Simulation summary

Formula, Symmetry, Functional, Remark, Result
Zn2NF, I-42d, DFT-r2SCAN, signs depend on the cell's orientation, second-harmonic coefficient (d14) -2.68 pm/V
Ca2Ga2GeO7, P21, DFT-r2SCAN, signs depend on the cell's orientation, second-harmonic coefficient (d22) 0.50 pm/V; second-harmonic coefficient (d23) -0.38 pm/V; second-harmonic coefficient (d14) 0.20 pm/V; second-harmonic coefficient (d16) 0.18 pm/V